Crystal & Symmetry & System & Functional & Remark & Result \\
\hline
BaCd2Ge2Li2 & R-3m & In incorporated on the Ge sublattice (In_Ge), substituted fraction x = 1/8 & PET-OMAD-S (machine-learned potential) & - & ΔE_sub 0.61 eV \\
F8Ge2Sn & C2/m & two-dimensional crystal, 2-layer & r²SCAN+rVV10+SOC & - & IP 7.38 eV \\
BaO6V2 & C222 & Ge incorporated on the vanadium sublattice (Ge_V) (site 1 of 2), substituted fraction x = 1/6 & DD-r²SCANH & - & computed ε(lowest unoccupied) − ε(highest occupied) 3.322 eV; net spin magnetisation per cell 1 Bohr magnetons; largest local spin magnetic moment μ_spin 0.474 Bohr magnetons \\
F6PdRb & R-3m & - & DFT-HSE06 & doubtful: it includes the strain energy of another functional's geometry & formation energy per atom -1.52 eV per atom \\
VSnSe4 & - & S substituting for Se (next to 2 Sn and 1 V) in a sheet, 4.17% S & DFT-r2SCAN & doubtful: the cells may differ in a second way, such as a distortion that only some of them made, so their differences needn't come from the stated change & workfunction 5.92 eV \\
HfN2Sc & P4/mmm & - & DFT (LDA) & doubtful: it includes the strain energy of another functional's geometry & formation energy per atom -2.58 eV per atom \\
L12 TiCo3 & Pm-3m & Ta substituting for Ti, 1 in 8 & vdW-DF-cx & doubtful: it includes the strain energy of another functional's geometry & ΔE_sub 0.11 eV \\
BiPTi2 & P6_3/mmc & (11-20) slab, 3.6 Å thick layer & vdW-DF2 & - & workfunction 4.70 eV \\
CrZnZr2 & P4/mmm & Fe incorporated on the Cr sublattice (Fe_Cr), substituted fraction x = 1/8 & PET-OMat-S (machine-learned potential) & - & ΔE_sub -0.68 eV \\
Cd4Te7Zn3 & Imm2 & - & r²SCAN+D4 & - & computed widest DOS gap near the Fermi level E_F 1.321 eV; computed ε(lowest unoccupied) − ε(highest occupied) 1.321 eV \\
Co2B2O5 & P-1 & - & DFT-HSE06 & - & computed widest DOS gap near the Fermi level E_F 4.455 eV; computed ε(lowest unoccupied) − ε(highest occupied) 4.455 eV; largest local spin magnetic moment μ_spin 2.707 Bohr magnetons \\
Cu2FrRbTe2 & Cm & Mn incorporated on the Cu sublattice (Mn_Cu) (site 1 of 2), substituted fraction x = 1/12 & DD-r²SCANH & doubtful & computed widest DOS gap near the Fermi level E_F 0.929 eV \\
ordered Ga0.5Al0.5Bi & R3m & (11-20) slab, 6.7 Å thick layer & N12 & - & computed E_g 0.00 eV \\
WMo2S6 & - & sheet & DFT-HSE06 & - & IP 6.30 eV \\
Cd3Zn2S2Se3 & R3m & (11-20) surface, 4.1 Å film & PBEsol+D3(BJ) & doubtful: it includes the strain energy of another functional's geometry & surface energy σ 0.55 J m-2 \\
F2KNO & Pnma & (100) slab, 13.8 Å thick layer & DFT-r2SCAN & - & IP 7.16 eV \\
Ag3Al2Sc & P6_3/mmc & - & DFT-r2SCAN & - & density of states within about 0.4 eV of the Fermi energy 0.410 states/eV per atom \\
Al4Cd3PtSr2 & P-4m2 & - & DFT-HSE06 & - & computed E_g 0.00 eV \\
BrCl5Cs2Ge & I4mm & Te incorporated on the Br sublattice (Te_Br), substituted fraction x = 1/4 & DFT-HSE06 & doubtful & computed widest DOS gap near the Fermi level E_F 1.286 eV \\
HfTa4C5 & I4/m & (001) surface, 8.9 Å film & DFT-r2SCAN & doubtful & density of states within about 0.2 eV of the Fermi energy 0.282 states/eV per atom \\
Sr3Ag2Ga7 & C2/m & - & DFT-r2SCAN & - & density of states within about 0.4 eV of the Fermi energy 0.358 states/eV per atom \\
Y2ZrZn3 & P-3m1 & (10-10) surface, 12.6 Å film & MGGAC & - & computed E_g 0.00 eV \\
Sc6Se5Zn & C2/m & (010) slab, 17.2 Å thick layer & DFT-r2SCAN & - & ⟨d_NN⟩ 2.653 Å; distance between the top and bottom atomic planes of the slab 15.66 Å; shortest interatomic distance 2.506 Å \\
GaRhZn2 & P4/mmm & Cu incorporated on the Rh sublattice (Cu_Rh), substituted fraction x = 1/8 & DFT-r2SCAN & - & density of states within about 0.4 eV of the Fermi energy 0.333 states/eV per atom \\